First-principles data

Formula, Space group, Theory, Remark, Energy of mixing from Bi2Pd and Bi2Rh in the I4/mmm structure [meV/atom]
Bi₈PdRh₃, C2/m, DFT (PBEsol), doubtful: the cell and its end members may not have kept one structure, -13.02